crystal  space group  system  functional  remark  result
Ni6SnMn  P4/mmm, tetragonal  1/1 SL  r2SCAN+rVV10  doubtful  mean atomic volume 11.8 Å³/atom
Cd6Zr  Fm-3m, cubic  -  HSE06  -  theoretical band gap Eg 0.00 eV
CdMnSe2  P-6m2, hexagonal  4/4 SL  TASK  not the ground state  magnetic moment 1.25 μ_B/atom
BiCdSrH  P4/nmm, tetragonal  -  mTASK  doubtful  refractive index at 589 nm 3.633
Pb4SrBa  P2_1/m, monoclinic  2/2 SL  HSE06  -  formation energy per atom -0.50 eV per atom
CoAgPtNiAl4  Pmmm  1 + 1 superlattice  PBEsol  -  formation energy per atom -0.57 eV per atom
SnZn2GeAs4  I-4, tetragonal  1/1 SL  r2SCAN  doubtful: a label or description may not fit the structure that was computed  formation energy per atom -0.24 eV per atom
ZrTiIr6  Fm-3m  1 + 1 superlattice  MACE-MPA-0 (machine-learned potential)  -  bulk modulus B 289 GPa